First-principles data

| compound | symmetry | functional | result |
|---|---|---|---|
| BaCa3Cu | Pm-3m | r2SCAN | mean Bader effective charge QB of Ba 0.58 e; mean Bader effective charge QB of Ca 0.99 e; mean Bader effective charge QB of Cu -3.54 e |
| Li2Mn(CO3)(PO4) | P21/m | r2SCAN+U | mean Bader effective charge QB of Li 0.92 e; mean Bader effective charge QB of Mn 1.89 e; mean Bader effective charge QB of C 2.38 e; mean Bader effective charge QB of P 3.89 e; mean Bader effective charge QB of O -1.43 e |